r²SCANh gives ordered Bi2S0.5Se2.5 (Cm, no. 8) a calculated bandgap energy of 1.19 eV.
HSE06 hybrid DFT gives the (001) surface of FeCoNi3 (Cmcm) (6.9 Å film) a calculated bandgap energy of 0.00 eV.
DFT (PBEsol) gives CoNi2Se4 (C2/m, no. 12) a calculated bandgap energy of 0.00 eV.
GW (G₀W₀@r²SCAN) predicts that a (101)-oriented surface of RbSrCl2Br (P4/mbm, no. 127) (film 4.7 angstroms in thickness) has a calculated bandgap energy of 7.84 eV.
r²SCAN+D3(BJ) predicts that a two-dimensional structure of CeH2P2O6 (P-3m1, no. 164) (1L) has a calculated bandgap energy of 1.71 eV.
r²SCAN+SOC predicts that CaRu2Ga3 (Cmcm, no. 63) has a calculated bandgap energy of 0.00 eV.
HISS gives In2W3O12 (Pbcn) a calculated bandgap energy of 7.09 eV.
DFT (PBEsol) gives the (010) surface of Sr2LuNbO6 (P21/c) (5.8 Å film) a calculated bandgap energy of 3.08 eV.